Calculated properties

Within rev-vdW-DF2, the band of the O-H stretch of weakly hydrogen-bonded OH bonded to Si (the higher in wavenumber of 2 such; 2 modes per cell) at the reacting site before the step O-H* + Hf(OEt)4 → O-Hf(OEt)3* + EtOH on α-cristobalite SiO2(101) with 4.9 single silanols per nm² (1.6 nm² cell) is found to have a mean length of the stretching bonds of 0.976 Å.